1. AuTaS₃ [Cmcm], at 8 GPa: OFR2 N(E) within ~0.2 eV of E_F 0.048 states/eV per atom
2. 1T-platinum diselenide [P3̄m1], +1.8% shear strain between [1-100] and [11-20]: HSE06+D3(BJ) N(E) within ~0.2 eV of E_F 0.069 states/eV per atom
3. HfV2SiC4 [P3m1], at 16 GPa: r2SCAN N(E) within ~0.2 eV of E_F 0.565 states/eV per atom
4. HfTiRhAu₃ [P4mm]: r2SCAN N(E) within ~0.2 eV of E_F 0.624 states/eV per atom